According to SevenNet-0 (machine-learned potential), a neutral missing silver atom (VAg) in intermetallic IrAgCu6 [P4/mmm] (32-atom simulation cell, with respect to the elemental phases) has a defect formation energy of 0.80 eV. According to DFT-PBEsol, a neutral missing arsenic atom (VAs) (site 2 of 4) in As4GaIn5P2 [P3m1] (48-atom simulation cell, with respect to the elemental phases) has a defect formation energy of 2.28 eV. According to DFT-r2SCAN, a neutral missing vanadium atom (Va(V)) in intermetallic V3Cu [Pm-3n] (32-atom supercell, V-rich conditions) (remark: doubtful) has a defect formation energy of 1.99 eV. According to DFT-PBEsol, a neutral Al vacancy in LaMn2Al2C [P4/mmm] (24-atom cell, from the pure elements) has a defect formation energy of 2.15 eV. According to DFT (LDA), a neutral arsenic-on-bismuth antisite defect (AsBi) in palladium bismuth arsenide Pd5BiAs [P4/mmm] (28-atom simulation cell, with respect to the elemental phases) has a defect formation energy of 0.29 eV. At the DFT (LDA) level, a neutral missing lutetium atom (VLu) (site 1 of 2) in lutetium scandium aluminum oxide Lu2ScAlO6 [R3] (40-atom simulation cell, with respect to the elemental phases) (remark: doubtful: it includes the strain energy of another functional's geometry) shows a defect formation energy of 13.90 eV. According to PET-MAD-S 1.6 (machine-learned potential), a neutral P vacancy (7-fold site) in MgAuP [P3m1] (24-atom cell, from the pure elements) has a defect formation energy of 2.11 eV. At the BEEF-vdW level, a neutral missing sulfur atom (Va(S)) (next to 2 Mo and 1 V) in vanadium molybdenum tantalum sulfide VMo2TaS8 [Pmm2] (24-atom simulation cell, with respect to the elemental phases) (remark: doubtful: it includes the strain energy of another functional's geometry) shows a defect formation energy of 2.56 eV. According to HSE06+D3(BJ), a neutral lithium interstitial (Li(i)) in As2SSe2 [P-1] (50-atom simulation cell, with respect to the elemental phases) (remark: doubtful: it includes the strain energy of another functional's geometry) has a defect formation energy of -1.33 eV. At the r²SCAN+D3(BJ) level, a neutral missing titanium atom (VTi) (site 2 of 3) in hafnium niobium titanium carbide HfNbTi3C5 [I4mm] (50-atom simulation cell, with respect to the elemental phases) (remark: doubtful: the cell's symmetry or starting geometry may have kept it from a lower structure) shows a defect formation energy of 9.08 eV. According to r²SCAN+D3(BJ)-ATM, a neutral In interstitial in In5NP2As2 [Cm] (30-atom cell, from the pure elements) (remark: doubtful: it includes the strain energy of another functional's geometry) has a defect formation energy of 2.24 eV. According to DFT-PBEsol, a neutral missing phosphorus atom (VP) (next to 4 Nb and 2 Ta) in AsNbPTa [Pc] (32-atom simulation cell, with respect to the elemental phases) has a defect formation energy of 4.81 eV. At the DFT-HSE06 level, a neutral Ru vacancy (site 1 of 2) in Sr2Ru3O8 [C2/m] (26-atom cell, from the pure elements) (remark: doubtful: it includes the strain energy of another functional's geometry) shows a defect formation energy of 4.73 eV. According to DFT (LDA), a neutral missing boron atom (VB) in BKO2 [R-3c] (48-atom simulation cell, with respect to the elemental phases) (remark: doubtful: it includes the strain energy of another functional's geometry) has a defect formation energy of 8.84 eV. According to DFT-r2SCAN, a neutral Au vacancy in NiAuIn4 [P4/mmm] (24-atom cell, from the pure elements) has a defect formation energy of 1.34 eV. According to DFT-PBEsol, a neutral missing carbon atom (VC) (next to 4 Hf and 2 Mo) in hafnium molybdenum carbide Hf2Mo2C3 [P-1] (35-atom simulation cell, with respect to the elemental phases) has a defect formation energy of 1.63 eV. At the DFT (LDA) level, a neutral silver-on-platinum antisite defect (AgPt) (next to 2 Ag, 2 Hf and 8 Pt) in intermetallic HfPt6Ag [P4/mmm] (32-atom simulation cell, with respect to the elemental phases) (remark: doubtful: it includes the strain energy of another functional's geometry) shows a defect formation energy of 0.46 eV. At the rev-vdW-DF2 level, a neutral copper-on-palladium antisite defect (CuPd) in intermetallic PdCu2In [P4/mmm] (32-atom simulation cell, with respect to the elemental phases) (remark: doubtful: it includes the strain energy of another functional's geometry) shows a defect formation energy of 0.95 eV. According to MS1, a neutral missing platinum atom (VPt) in intermetallic BaRhPtIn2 [P4/nmm] (30-atom simulation cell, with respect to the elemental phases) (remark: doubtful: it includes the strain energy of another functional's geometry) has a defect formation energy of 1.57 eV. According to DFT-r2SCAN, a neutral Se-on-Te antisite in MgZnSeTe [R3m] (28-atom cell, from the pure elements) has a defect formation energy of -0.96 eV. According to DFT-r2SCAN, a neutral missing aluminum atom (VAl) in AuCu3-type Al3U (32-atom supercell, U-rich conditions) (remark: doubtful: it includes the strain energy of another functional's geometry) has a defect formation energy of 1.98 eV. According to PBEsol+D3, a neutral selenium-on-copper antisite defect (SeCu) in a sheet of BiCuSeTe (32-atom simulation cell, with respect to the elemental phases) (remark: doubtful: it includes the strain energy of another functional's geometry) has a defect formation energy of 1.18 eV. According to DFT-HSE06, a neutral missing germanium atom (VGe) (site 4 of 8) in tin germanide Sn3Ge4 [Cm] (42-atom supercell, Sn-rich conditions) (remark: doubtful: it includes the strain energy of another functional's geometry) has a defect formation energy of 2.34 eV. At the SG4 level, a neutral boron interstitial (B(i)) in intermetallic Sc2ZrGa9 [P4/mmm] (48-atom simulation cell, with respect to the elemental phases) (remark: doubtful: it includes the strain energy of another functional's geometry) shows a defect formation energy of 1.84 eV.